Ge3 Ni7 in C2/m; r2SCAN; r2SCAN product λ⟨ω²⟩ of EPC constant and mean square phonon frequency 83 meV²; logarithmic average phonon frequency ω_log in r2SCAN 12.8 meV
B2 Ni1 W1 in Pnma; r2SCAN; r2SCAN product λ⟨ω²⟩ of EPC constant and mean square phonon frequency 353 meV²; logarithmic average phonon frequency ω_log in r2SCAN 22.1 meV; thermodynamic critical magnetic field at 0 K 0 mT